Simulation summary

With PBE0-D3(BJ)/SMD//B3LYP-D4, we obtain for the aqueous-phase peracetic acid oxidation of the Ge-Si bond in a GeH(SiH₃)(OH)-SiH₃ cluster representing SiGe (microsolvated by 3 additional waters, etchant at 1 mol L⁻¹, alternative to the lowest-energy path found, oxidation in a single step) (remark: this method missed its lab check; ωB97M-V's barriers for Ge and SiGe are far above those from measured etch rates) a Gibbs energy barrier at 25 °C (largest rise from the reactants or any minimum reached first) of 74.2 kJ/mol.
With scalar-relativistic r2SCAN, we obtain for an isolated system of two neutral rhenium atoms (energetically lowest electronic state obtained) a highest occupied orbital energy (1.6 Å apart) of -3.81 eV, a highest occupied orbital energy (1.8 Å apart) of -4.15 eV and a highest occupied orbital energy (2 Å apart) of -4.34 eV.
With HSE06 on r2SCAN geometries, we obtain for Ag on Zn's site at the intrinsic stacking fault on (111) in ZnSe (F-43m, cubic) (q = -1) (remark: not checked against measurements) a segregation energy (on the site nearest the fault plane, negative if bound, from the side of the polar fault on which the guest's energy is lower) of 0.001 eV and a segregation energy (on the lowest site near the fault, negative if bound, from the side of the polar fault on which the guest's energy is lower) of -0.008 eV.
Calculations on the gas-phase reaction NbF5 → NbF4 + F with a collision-limit estimate on CCSD(T)//PBE0-D3(BJ) with Lindemann falloff (remark: not checked against measurements) yield a log10 of an upper bound on the rate constant in s⁻¹ (300 °C, in 100 Pa of N2) of -28.7.
Calculations on GeCl4 adsorbed on clean germanium (100) surface with p(2×2) ordering of buckled dimers (lateral cell area: 1.28 nm²) with transition-state theory on rev-vdW-DF2//r2SCAN+rVV10 (remark: this method missed its lab check on desorption) yield a Arrhenius activation energy of molecular desorption (250 °C) of 0.31 eV, a log10 of the rate constant of molecular desorption in s⁻¹ (150 °C) of 12.0 and a log10 of the rate constant of molecular desorption in s⁻¹ (250 °C) of 12.7.
Calculations on wurtzite AlN co-doped with Zn (8.33% of cation sites) and Zr (8.33% of cation sites) (film orientation (0001), -3% biaxial strain, Al₄₀Zn₄Zr₄N₄₈ simulation cell, one quasi-random structure) with LDA (remark: the same calculation in r2SCAN+rVV10 missed its lab check) yield an optical permittivity perpendicular to c of 5.03 and an optical permittivity along c of 5.41.
With PBEsol on HSE06 geometries, we obtain for F on N's site next to a vacancy of Ga in wurtzite GaN (P63mc) (charge +2, spin 3/2, about Cs symmetry, nucleus: Ga with 4 N at 1.93 to 1.95 Å, 1.94 Å from the atom with the most spin, mean of 2 alike) (remark: a state with opposed spins is lower; the ground state is unsure; the isotropic part lacks core polarization) an isotropic ⁶⁹Ga hyperfine coupling a of -28.9 MHz and an axial ⁶⁹Ga hyperfine coupling b (A∥ = a + 2b) of -0.59 MHz.
With RPBE + transition-state theory with r2SCAN vibrations, we obtain for Al3Ta (I4/mmm) (0.2 at.% excess Ta, D022 structure) (remark: the same calculation in r2SCAN missed its lab check on diffusion in compounds; a lower path may exist) a Arrhenius activation energy at 300 °C of the net-transport (not tracer) diffusivity of Ta (in the basal plane) of 2.15 eV, a log10 of the net-transport (not tracer) diffusivity of Ta in cm²/s at 100 °C (in the basal plane) of -33.6, a log10 of the net-transport (not tracer) diffusivity of Ta in cm²/s at 300 °C (in the basal plane) of -23.5 and a log10 of the net-transport (not tracer) diffusivity of Ta in cm²/s at 400 °C (in the basal plane) of -20.7.
Calculations on the reaction cyclo[C(C(C)(CH3))CCC(CH)CHCH]* + O* → cyclo[C(C(C)(CH3))CCC(C)CHCH]* + OH* on Ru(0001) with optB88-vdW//rev-vdW-DF2 (remark: the same calculation in rev-vdW-DF2 missed its lab check) yield an activation barrier from the separately adsorbed reactants of 1.78 eV.
Calculations on the reaction Mo(CO)6 → Mo(CO)5* + CO at a full inhibitor layer of hexafluoroacetylacetone (enol) (bound by Hhfac + OH* → C5HO2F6* + H2O; 2.7 per nm²), less one molecule per cell, on a-Al₂O₃ with a surface OH coverage of 7.2 per nm² (1.11 nm² periodic slab, gas held at 10 Pa) with transition-state theory on HSE06-D3(BJ)//r2SCAN+rVV10 (remark: not checked against measurements; an unconfirmed saddle; one patch of a glass that a learned potential made; the slab has a lower form; with estimated vibrations) yield a log10 of the net rate per site in s⁻¹, ignoring competing reactions (150 °C) of -21.2, a log10 of the net rate per site in s⁻¹, ignoring competing reactions (250 °C) of -17.2 and a log10 of the net rate per site in s⁻¹, ignoring competing reactions (350 °C) of -14.5.
Calculations on the reaction BH* → B* + H* (decomposition of an adsorbed fragment; the group's H moves to a surface Ge atom that is three or more bonds from its site) bridging neighbouring atoms of two dimers in one row (Ge and Ge) on otherwise adsorbate-free Si(001)-(2×1) capped by one monolayer of Ge (2.36 nm² slab cell) with transition-state theory on HSE06-D3(BJ)//r2SCAN+rVV10 (remark: r2SCAN+rVV10 missed its lab check on barriers; a lower path may exist; a spin crossing wasn't calculated; a state with two lone dangling bonds may have a lower, spin-polarized form; the reference surface relaxed to a lower form; the surface rearranged as it relaxed) yield a log10 of the rate constant of crossing the barrier in s⁻¹ (400 °C) of -6.9, a log10 of the rate constant of crossing the barrier in s⁻¹ (600 °C) of -2.2, a log10 of the rate constant of crossing the barrier in s⁻¹ (800 °C) of 0.8 and a log10 of the rate constant of crossing the barrier in s⁻¹ (1000 °C) of 2.8.
Calculations on polar orthorhombic (Pca21) ZrO2 with Sr on 3.12% of the cation sites and compensating vacancies on 1.56% of the O sites ((001) film at +2% biaxial strain, one quasi-random Zr31SrO63 cell) with r2SCAN+rVV10 (remark: not checked against measurements) yield a mean static permittivity (at fixed strain) of 27.8, a static permittivity normal to the film (at fixed strain) of 29.8, a mean optical permittivity of 4.98, a static permittivity along the long axis a (at fixed strain) of 22.8, a static permittivity along b (at fixed strain) of 30.8 and a static permittivity along the polar axis c (at fixed strain) of 29.8.
With rev-vdW-DF2, we obtain for Rh(CH2CHCH2)(CO)2 adsorbed on Al/Rh-terminated RhAl(110) (remark: this method missed its lab check) an adsorption energy (negative if bound) of -2.96 eV and a formation energy (against Rh(s), CH4(g), H2O(g) and H2(g)) of 4.72 eV.
Calculations on an O atom (bonded to C, and to Ga of the surface; accepting an H bond from O) of intact adsorbed acetylacetone (enol) on clean (110) surface of GaAs (0.74 nm⁻² coverage) with r2SCAN ΔSCF on r2SCAN+rVV10 geometries (remark: not checked against measurements) yield an initial-state part of the O 1s shift (relative to O bonded to C in gaseous Hacac) of 2.21 eV.
Calculations on an O atom (bonded to 2 Ga and 1 Zn; 2.74 Å from the defect) at an O vacancy (charge 0; the missing O was bonded to 3 In and 1 Ga; nearest metals Ga at 1.7 Å, In at 2.2 Å, In at 2.5 Å, In at 2.6 Å and Zn at 3.1 Å) in a-InGaZnO (In:Ga:Zn = 1:3:2) with LAK on r2SCAN geometries (remark: such values missed their lab check; a learned potential made the glass) yield a quadrupole coupling C_Q of ¹⁷O of 3.72 MHz.
With rev-vdW-DF2, we obtain for the CH₂CHN adsorbate on the Al/Ni-terminated NiAl(110) facet a C-N bond length within the adsorbate of 1.34 Å.
Calculations on the aqueous equilibrium [Zn(H2O)6]²⁺ + C5H7O2⁻ ⇌ [Zn(C5H7O2)(H2O)4]⁺ + 2 H2O (ligand, in any protonation state: acetylacetonate) with ωB97M-V/SMD//B3LYP-D4 with 12 explicit outer waters (remark: this method missed its lab check; the method's mean absolute error on like measurements is 1.8 log units) yield a log10 of the binding constant at 25 °C of 8.5 and a standard Gibbs energy of reaction at 25 °C of -48.5 kJ/mol.
With HSE06 ΔSCF on r2SCAN+rVV10 geometries, we obtain for a C atom (in C3CoNO4; bonded to O and Co; one of 3 alike) of reacted Co(CO)3(NO) (inserted into a surface Si-Si bond) on Si(100)-(2×1), with one H on each dimer atom (coverage 0.85 per nm²) (remark: not checked against measurements; other products may be lower; less sure, as electrons probably drifted into a level that the hole pulls down) a core-level C 1s binding-energy shift (relative to C bonded to O and Co in gaseous Co(CO)3(NO)) of -2.06 eV.
Calculations on a free-standing 0.71 nm thick (111) film of Al₃Sc (Pm-3m, cubic) (3 atomic planes, ordered array of 3.5 F adatoms per nm² on the upper surface) with PBEsol on rescaled r2SCAN geometries yield a density of states at the Fermi level (per atom of the conductor) of 0.426 states/(eV atom).
Calculations on one Ru atom on free-standing graphene with a divacancy whose 4 rim atoms are replaced by N with RPBE on r2SCAN+rVV10 geometries (remark: not checked against measurements; leaving the opening costs more) yield a barrier to pass through the sheet from where it lands of 0.12 eV.
Calculations on an O atom (bonded to 2 Si at 1.59 to 1.63 Å with an angle of 158°; 2.9 Å from the defect's centre; 1.8 Å into the amorphous SiO2 from the interface) at an O vacancy with added Cl (charge +1; 0.6 Å into the amorphous InGaZnO4 from the interface) in a stack of amorphous SiO2 on amorphous InGaZnO4 with r2SCAN ΔSCF on HSE06 geometries (remark: atoms' shifts narrowly missed their lab check; one small model of the interface; includes a wider rearrangement of the stack; includes this model's interface dipole) yield a core-level O 1s binding-energy shift (relative to the mean line inside the amorphous InGaZnO4 without the defect) of 1.93 eV.
Calculations on aqueous-phase HF₂⁻-induced scission of the silicon–nitrogen bond in SiH(NH₂)₂-NHSiH₃ (a cluster representing hydrogen-rich nitride or polysilazane) (3 extra explicit H2O, [etchant] = 1 M, associative pathway) with ωB97M-V/SMD//B3LYP-D4 (remark: this method missed its lab check; probably overstates the barrier, as another protonated group would leave first; ωB97M-V's Si-N barriers are far below those from measured etch rates) yield a gas-phase electronic part of the Gibbs energy barrier at 25 °C of 96.2 kJ/mol, a continuum solvation part of the Gibbs energy barrier at 25 °C of -30.8 kJ/mol, a zero-point part of the Gibbs energy barrier at 25 °C of -2.4 kJ/mol, a thermal enthalpy part of the Gibbs energy barrier at 25 °C of -4.5 kJ/mol and an entropic (-TΔS) part of the Gibbs energy barrier at 25 °C of 8.2 kJ/mol.
Calculations on the reaction Si-CH3 + HCl → Si-Cl + CH4 of one molecule with one Si-CH3 bond in organosilicate glass (SiCOH) with CH3/Si = 1 (Si₂₂C₂₂O₃₃H₆₆ model) (one representative site, still adsorbate-free, r(Si–C) = 1.84 Å, first shell of attacked Si: 3 O + 1 C, of leaving C: 3 H + 1 Si, at 110°, 111° and 112° from the C–Si bond) with r2SCAN+rVV10 (remark: the glass is a bond-switching model) yield a Bader charge of the attacked Si of 3.17 e and a Bader charge of the leaving C of -0.76 e.
Calculations on dangling bond on a germanium atom with two Ge and one O nearest neighbors, in the vicinity of the Al₂O₃/Ge(001) interface (interface 2 (lower Ge(001) face in contact with Al₂O₃), 0.2 Å into the Ge) with HISS (remark: one site in one model; the same calculation in HSE06 failed its lab check on Si and SiC) yield an effective correlation energy U (charge 0) of -0.06 eV.
Calculations on a free-standing (001) slab of monoclinic (P21/c) ZrO₂ with 4 cation layers (bare surfaces) with one-shot HSE06 on r2SCAN+rVV10 orbitals and geometries (remark: not checked against measurements; the k-mesh can miss a band edge) yield an ionisation energy (mean of both faces) of 8.10 eV, an electron affinity (mean of both faces) of 2.93 eV and a calculated band gap (counting any surface states) of 5.17 eV.
With PBE0-D3(BJ), we obtain for gaseous Ru(CO)4(NMe3) a shortest Ru-C distance (centre to ligand) of 1.870 Å, a longest Ru-C distance (centre to ligand) of 1.933 Å, a Ru-N distance (centre to ligand) of 2.247 Å, an intrinsic atomic orbital charge on the central Ru of 0.53 e and a Bader charge on the central Ru of 0.75 e.
With PBE0-D3(BJ)//ωB97X-D3(BJ), we obtain for the gas-phase dissociative ionization e⁻ + BMe(NH2)2 → BMe(NH2)⁺ + NH2 + 2 e⁻ (remark: not checked against measurements) a thermochemical threshold energy at 0 K of 11.46 eV.
Calculations on HfO₂ in the tetragonal P42/nmc structure with Y replacing 12.5% of the cations, charge-balanced by vacancies on 3.12% of the O sites (0% biaxial strain relative to the polar phase's (001) plane, lowest-energy orientation for this phase, one Hf₂₈Y₄O₆₂ SQS cell) with LDA (remark: not checked against measurements; the tetragonal cell is distorted, and is tetragonal only on average) yield a shortest edge of the pseudocubic cell of 5.016 Å, a middle edge of the pseudocubic cell of 5.042 Å and a longest edge of the pseudocubic cell of 5.188 Å.
Calculations on Hf-Si divacancy in HfSi₂ (Cmcm, orthorhombic) with r2SCAN (remark: this method missed its lab check on diffusion in compounds) yield an effective formation energy (stoichiometric crystal at 300 °C) of 1.62 eV.
With HSE06 + Boltzmann transport with a constant mean free path, we obtain for ScIr₃Si₇ (R-3c, rhombohedral) (r2SCAN-optimized geometry) (remark: the same calculation in r2SCAN missed its lab check; its Fermi surface is small, so slight doping could change this greatly; the mean Hall coefficient's sign depends on the scattering that is assumed) an ordinary weak-field Hall coefficient at 295 K (negative if electron-like) (field along a) of 821 ×10⁻¹⁰ m³/C, an ordinary weak-field Hall coefficient at 295 K (negative if electron-like) (field along c) of -1110 ×10⁻¹⁰ m³/C and an ordinary weak-field Hall coefficient at 295 K (negative if electron-like) (averaged over directions) of 176 ×10⁻¹⁰ m³/C.
With transition-state theory on r2SCAN+rVV10, we obtain for the reaction [C2H3O2]* + HfCp(OMe)3 → OMe* + [C2H3O2]Hf(C5H5)(OMe)2 (HfCp(OMe)3 = (cyclopentadienyl)trimethoxohafnium) at a full inhibitor layer of acetic acid (bound by AcOH + NH2* → C2H3O2* + NH3; 4.3 per nm²), less one molecule per cell, on amorphous Si₃N₄ with 4.3×10¹⁴ cm⁻² NH₂ and 4.3×10¹⁴ cm⁻² NH (1.16 nm² periodic slab, gas held at 10 Pa) (remark: not checked against measurements; its edge-sharing tetrahedra may be unusually reactive; one patch of a glass that a learned potential made; the slab has a lower form; with estimated vibrations) a log10 of the net rate per site in s⁻¹, ignoring competing reactions (150 °C) of -14.2, a log10 of the net rate per site in s⁻¹, ignoring competing reactions (250 °C) of -12.7 and a log10 of the net rate per site in s⁻¹, ignoring competing reactions (350 °C) of -11.7.
Calculations on a V_O + NH complex near the a-HfO₂/a-In₂O₃ interface (depth in a-In₂O₃ = 0.6 Å, relative to interface 1) with HSE06 (remark: one site in one model; a metastable level; the glass itself may hold the carrier; the passivant doesn't stay bonded at the defect; includes a wider rearrangement of the stack; this method missed its lab check) yield a transition level above valence band of amorphous In2O3 (+4/+3) of 1.87 eV and a transition level above valence band of amorphous In2O3 (+3/+2) of 1.14 eV.